Calculated properties

## ordered TaTe1.25S0.75 [Pm, no. 6]
OFR2 results
remark: doubtful: it includes the strain energy of another functional's geometry
TaS2–TaTe2 mixing energy (R3m endmembers as reference): 6.673 meV atom⁻¹

## ordered TaTe0.75S1.25 [Pm, no. 6]
rev-vdW-DF2 results
remark: doubtful: the reference from which the result counts may be unsound
TaS2–TaTe2 mixing energy (R3m endmembers as reference): 5.471 meV atom⁻¹